When Cu4OSe in P-43m is calculated with GGA-PBEsol (remark: doubtful: the cell is unstable against strain in DFT), the single-crystal elastic constant C11 is 93.19 GPa, the single-crystal elastic constant C12 is 86.62 GPa and the single-crystal elastic constant C44 is -2.34 GPa.
We ran MACE-MPA-0 (machine-learned potential) on Al1 Ca1 In1 O4 in R3m (remark: doubtful: the cell is unstable against strain in DFT) and found that its single-crystal elastic constant C11 is 179.8 GPa, its single-crystal elastic constant C12 is 101.9 GPa, its single-crystal elastic constant C13 is 100.9 GPa, its single-crystal elastic constant C33 is 244.6 GPa and its single-crystal elastic constant C44 is -5.83 GPa.
When Cu1 In1 Ni1 in P3m1 is calculated with PET-OMat-S (machine-learned potential), the single-crystal elastic constant C11 is 188.9 GPa, the single-crystal elastic constant C12 is 105.8 GPa, the single-crystal elastic constant C13 is 78.66 GPa, the single-crystal elastic constant C33 is 199.1 GPa and the single-crystal elastic constant C44 is 15.87 GPa.
We ran GGA-PBEsol on Ag2 Al1 F5 in P4/mmm (remark: doubtful: the cell is unstable against strain in DFT) and found that its single-crystal elastic constant C11 is 77.59 GPa, its single-crystal elastic constant C12 is 8.52 GPa, its single-crystal elastic constant C13 is 33.05 GPa, its single-crystal elastic constant C33 is 159.1 GPa and its single-crystal elastic constant C44 is -10.36 GPa.
We ran SevenNet-0 (machine-learned potential) on Bi1 Fe1 V1 in F-43m and found that its single-crystal elastic constant C11 is 138.3 GPa, its single-crystal elastic constant C12 is 73.19 GPa and its single-crystal elastic constant C44 is -56.39 GPa.
We ran SevenNet-0 (machine-learned potential) on Rb2ScInF6 in Fm-3m and found that its single-crystal elastic constant C11 is 72.69 GPa, its single-crystal elastic constant C12 is 18.92 GPa and its single-crystal elastic constant C44 is 0.13 GPa.
When Ag1 Cu1 In4 in I422 is calculated with PET-OMat-S (machine-learned potential), the single-crystal elastic constant C11 is 64.15 GPa, the single-crystal elastic constant C12 is 41.66 GPa, the single-crystal elastic constant C13 is 49.27 GPa, the single-crystal elastic constant C33 is 68.56 GPa and the single-crystal elastic constant C44 is -3.81 GPa.
When NbWSe2Te2 in P-6m2 is calculated with PBE+D3(BJ), the single-crystal elastic constant C11 is 66.83 GPa, the single-crystal elastic constant C12 is 74.39 GPa, the single-crystal elastic constant C13 is 20.93 GPa, the single-crystal elastic constant C33 is 61.55 GPa and the single-crystal elastic constant C44 is 22.50 GPa.
When Co1 Cu1 Mo1 Ni1 in I-4m2 is calculated with EAM (force field), the single-crystal elastic constant C11 is 111.3 GPa, the single-crystal elastic constant C12 is 203.1 GPa, the single-crystal elastic constant C13 is 121.0 GPa, the single-crystal elastic constant C33 is 178.6 GPa and the single-crystal elastic constant C44 is 72.97 GPa.
When Cu3 In1 O2 in R-3m is calculated with MACE-MPA-0 (machine-learned potential) (remark: doubtful: it relaxed to a cell whose proportions differ from the given one's by over 8%), the single-crystal elastic constant C11 is 59.43 GPa, the single-crystal elastic constant C12 is 50.16 GPa, the single-crystal elastic constant C13 is 29.74 GPa, the single-crystal elastic constant C33 is 43.28 GPa and the single-crystal elastic constant C44 is -4.96 GPa.
We ran PET-OMAD-S (machine-learned potential) on Au4 Ba1 Ga1 in P6/mmm and found that its single-crystal elastic constant C11 is 107.3 GPa, its single-crystal elastic constant C12 is 128.5 GPa, its single-crystal elastic constant C13 is 35.17 GPa, its single-crystal elastic constant C33 is 97.96 GPa, its single-crystal elastic constant C44 is -108.5 GPa and its ω_max(Γ) of the simulation cell is 145.2 cm⁻¹.
We ran r2SCAN meta-GGA on W5Au3 in Im-3m (remark: doubtful: the cell is unstable against strain in DFT) and found that its single-crystal elastic constant C11 is 186.6 GPa, its single-crystal elastic constant C12 is 311.1 GPa and its single-crystal elastic constant C44 is 171.8 GPa.
When FeCo2Ni in P4/mmm is calculated with GGA-PBEsol, the single-crystal elastic constant C11 is 372.8 GPa, the single-crystal elastic constant C12 is 112.7 GPa, the single-crystal elastic constant C13 is 163.2 GPa, the single-crystal elastic constant C33 is 297.9 GPa and the single-crystal elastic constant C44 is 128.2 GPa.
We ran PBE+D3(BJ) on C2 Sb1 V1 in R3m (remark: doubtful: the cell is unstable against strain in DFT) and found that its single-crystal elastic constant C11 is 224.4 GPa, its single-crystal elastic constant C12 is 93.41 GPa, its single-crystal elastic constant C13 is 9.66 GPa, its single-crystal elastic constant C33 is 46.83 GPa and its single-crystal elastic constant C44 is -16.31 GPa.
We ran PET-MAD-S 1.6 (machine-learned potential) on Hf2 N3 Zr2 in R3m and found that its single-crystal elastic constant C11 is 304.0 GPa, its single-crystal elastic constant C12 is 115.2 GPa, its single-crystal elastic constant C13 is 97.74 GPa, its single-crystal elastic constant C33 is 337.6 GPa and its single-crystal elastic constant C44 is -52.71 GPa.
We ran GGA-PBEsol on Sc2S2Se in I-4m2 (remark: doubtful: the cell is unstable against strain in DFT) and found that its single-crystal elastic constant C11 is 101.9 GPa, its single-crystal elastic constant C12 is 40.34 GPa, its single-crystal elastic constant C13 is 51.22 GPa, its single-crystal elastic constant C33 is 155.9 GPa and its single-crystal elastic constant C44 is -36.92 GPa.